DFT results

## cubic Y2O3 (space group Ia-3), Al on Y's site next to Al on Y's site, charge -1, spin 1/2, on the Y site with 6 O at a mean 2.28 Å and the Y site with 6 O at a mean 2.28 Å, about C1 symmetry, nucleus: Y with 6 O at 2.23 to 2.39 Å, 3.76 Å from the atom with the most spin
hybrid DFT (HSE06) results
remark: hardly checked against measurements for such a metal; the orbital term is left out, and may be large; the isotropic part lacks core polarization
isotropic ⁸⁹Y hyperfine coupling a: -41.6 MHz
axial ⁸⁹Y hyperfine coupling b (A∥ = a + 2b): -4.12 MHz